DFT-r2SCAN gives Sc₄SnO (space group C2/c) a formation energy per atom of -1.30 eV/atom.
r2SCAN+rVV10 gives scandium(III) telluride (Sc₂Te₃) (space group Pbcn) (NSP calculation) a ρ of 5.32 g/cm^3 and a cohesion energy of 4.54 eV/atom. When Sc2Te3 (phase not stated) is measured, the density is 5.29 g/cm³ and the cohesive energy is 4.38 eV per atom (heats of formation).
r2SCAN+U gives Bi₂Mn₃O₉ (space group I23) a mean atomic volume of 12.3 Å³ per atom.
DFT-r2SCAN gives Fe₅Co₄Ge (space group R3̄m) a calculated band-gap energy of 0.00 eV.
r2SCAN+rVV10 predicts that ordered In₀.₅Ga₀.₅Se (space group R3m) has a bulk modulus B_0 of 29 GPa.
DFT-r2SCAN predicts that Ra₂SiO₄ (space group P2₁3) has a net spin moment of 0.00 Bohr magnetons per atom.
r2SCAN+rVV10 gives Cs₂ErInBr₆ (space group C2/c) a formation energy per atom of -1.87 eV/atom.
HSEsol gives cesium silver antimony chloride double perovskite (space group Fm3̄m) a calculated band-gap energy of 2.05 eV.
DFT-HSE06 predicts that CsRbCu₄F₁₂ (space group I4̄m2) has a calculated minimum direct band gap of 0.25 eV.
DFT-r2SCAN predicts that Mn₂₃B₆ (space group Fm3̄m) has a formation energy per atom of -0.15 eV/atom.
r2SCAN+rVV10 gives Li₃Ba₂EuBi₃ (space group P6₃/mcm) a bulk modulus B_0 of 31 GPa.
DFT-HSE06 predicts that AlV₂O₅ (space group C2/c) has an average altermagnetic splitting ⟨ΔE⟩ from HSE06 of 0.126 eV.
DFT-r2SCAN predicts that GdTi₄Fe₅ (space group P4/m) has a net spin moment of 0.26 Bohr magnetons per atom.
DFT-PBEsol gives Co₃Ni₄B₃ (112̄0) (space group P6₃mc) a surface energy per unit area of 2.80 J m⁻².
DFT-r2SCAN gives delafossite CuCoO2 (space group R-3m) a ρ of 6.55 g/cm^3, an energy relative to the most stable decomposition products of -53 meV/atom and a cohesion energy of 4.66 eV/atom.
r2SCAN+rVV10 predicts that MoSi₂O₇ (space group Pnc2) has a formation energy per atom of -2.60 eV/atom.